First-principles data

Li2MnO2F (Cc), (010) surface, 4.4 Å thick | LDA+U (remark: doubtful: it includes the strain energy of another functional's geometry) | γ_surf: 1.8 J/m^2
AlTaO4 (I41md) | rSCAN | calculated min. direct gap: 3.112 eV
D022 TiAl3 (I4/mmm) | GGA-PBEsol | volume per atom: 16 Å³ per atom
Hf2TiS6 (C2/m) | HSE06 hybrid DFT | calculated min. direct gap: 1.402 eV
BiTeCl (P63mc), 2D sheet, 1 monolayer | HSE06@PBE (remark: doubtful) | CBM depth below vacuum: 4.7 eV
NbWTe4 (P-6m2) | rev-vdW-DF2 | a-axis length: 3.600 Å
ordered Hf0.5Zr0.5Ru (Fm-3m) | WC (remark: doubtful: it includes the strain energy of another functional's geometry) | excess enthalpy over a mechanical mixture of Pm-3m ZrRu and Pm-3m HfRu: 0.733 meV per atom
TiPtSi2 (Pmn21) | GGA-PBE | density of states within about 0.2 eV of the Fermi energy: 0.439 states/eV per atom